S trapped at a vacancy of Si in TiSi2 in Fddd was studied in RPBE on rescaled r²SCAN geometries (remark: not checked against measurements; the lowest interstitial has a host atom off its site, which may take a high barrier to reach), where its log₁₀(N_vac/N_host) for a trapped S fraction of 0.5 at T = 800 °C equals -22.3.
Within r2SCAN meta-GGA, S trapped at a vacancy of Al in AuAl2 in Fm-3m (remark: not checked against measurements; the lowest interstitial has a host atom off its site, which may take a high barrier to reach; in the undisturbed crystal it would dissolve less, bind to vacancies more strongly and perhaps move faster) is found to have a log₁₀(N_vac/N_host) for a trapped S fraction of 0.5 at T = 100 °C of -26.7, a log₁₀(N_vac/N_host) for a trapped S fraction of 0.5 at T = 400 °C of -14.8 and a log₁₀(N_vac/N_host) for a trapped S fraction of 0.5 at T = 800 °C of -9.3.
Within RPBE on rescaled r²SCAN geometries, S bound to the Si vacancy in cubic trinickel silicide in Pm-3m (remark: not checked against measurements; the small cell strains the interstitial, raising its energy) is found to have a log₁₀(N_vac/N_host) for a trapped S fraction of 0.5 at T = 100 °C of -63.7, a log₁₀(N_vac/N_host) for a trapped S fraction of 0.5 at T = 400 °C of -35.7 and a log₁₀(N_vac/N_host) for a trapped S fraction of 0.5 at T = 800 °C of -22.8.
Within r2SCAN meta-GGA, S trapped at a vacancy of C in Mo2C in Pbcn (remark: not checked against measurements; the lowest interstitial has a host atom off its site, which may take a high barrier to reach; in the undisturbed crystal it would dissolve less, bind to vacancies more strongly and perhaps move faster) is found to have a log₁₀(N_vac/N_host) for a trapped S fraction of 0.5 at T = 100 °C of -27.6, a log₁₀(N_vac/N_host) for a trapped S fraction of 0.5 at T = 400 °C of -15.2 and a log₁₀(N_vac/N_host) for a trapped S fraction of 0.5 at T = 800 °C of -9.4.